Computed values

ThZr5C4N2 in P21/m, #11 by r²SCAN => net magnetization 0.0 μB/atom
YAgTe2 in P-421m, #113 by r²SCAN+rVV10 => net magnetization 0.0 μB/atom
Nb11ReSi24 in C222, #21 by r²SCAN => net magnetization 0.0 μB/atom
SrCaOBrCl in C2/m, #12 by r²SCAN => net magnetization 0.0 μB/atom
ThMgAl44Si14 in P4/m, #83 by r²SCAN => net magnetization 0.0 μB/atom
Hf3GaC2 in P-3m1, #164 by r²SCAN => net magnetization 0.0 μB/atom
Li2Ca6Mg3ZrS12 in C2/m, #12 by r²SCAN+rVV10 => net magnetization 0.0 μB/atom
SrO2 in I4/mmm, #139 by HSE06 => net magnetization 0.0 μB/atom
Sr2CaAlO4F in P4/mbm by HSEsol => net magnetization 0.0 μB/atom
Ca2Y2HfSi3O13 in P-1, #2 by r²SCAN+rVV10 => net magnetization 0.0 μB/atom
Li2Ni31O32 in R-3m by r²SCAN+U => net magnetization 0.0 μB/atom
ZrNiAs in Pnma, #62 by PBEsol => net magnetization 0.0 μB/atom
Ti4Ta3Hg2B12 in P-3m1, #164 by LDA => net magnetization 0.0 μB/atom
CsKCa6Si2As2 in P2/m by r²SCAN => net magnetization 0.0 μB/atom
Ca7Ga16TeSe16S16 in P2, #3 by r²SCANh => net magnetization 0.0 μB/atom
Li4TeO5 in P-1, #2 by r²SCAN => net magnetization 0.0 μB/atom
PbSc2S4 in Cmcm, #63 by r²SCAN => net magnetization 0.0 μB/atom
RhIr3Si2 in P-4m2 by r²SCAN => net magnetization 0.0 μB/atom
RbLaO(CO3) in P-6m2, #187 by r²SCAN => net magnetization 0.0 μB/atom
Cs6Tl2YTe4F23 in C2/m, #12 by r²SCAN+rVV10 => net magnetization 0.0 μB/atom
Cu5Al5GeO12 in P2/m, #10 by r²SCAN+U+rVV10 => net magnetization 0.0 μB/atom
Sc2Cr3O12 in R-3 by r²SCAN+rVV10 => net magnetization 0.0 μB/atom
Cs3ZnCl5 in I4/mcm by r²SCAN => net magnetization 0.0 μB/atom
GeF4 in Cmce, #64 by r²SCAN => net magnetization 0.0 μB/atom
CsCuZrSe2S in Cmcm, #63 by r²SCAN => net magnetization 0.0 μB/atom
Ta13Fe2 in Pnnm, #58 by r²SCAN => net magnetization 0.0 μB/atom
Mo41C38 in Imm2 by PBEsol => net magnetization 0.0 μB/atom
KNa2Zr5Ni4Cu2Sn6 in P3m1, #156 by r²SCAN+rVV10 => net magnetization 0.0 μB/atom
Ta2NbHg in P4/nmm, #129 by r²SCAN => net magnetization 0.0 μB/atom
EuCdZn6Ni8(CN)32 in I-4, #82 by r²SCAN (remark: the magnetic order is undecided) => net magnetization 0.1 μB/atom
BaTaSe3 in P63/mmc, #194 by r²SCAN => net magnetization 0.0 μB/atom
Mg2ZrNi in Cmcm by r²SCAN => net magnetization 0.0 μB/atom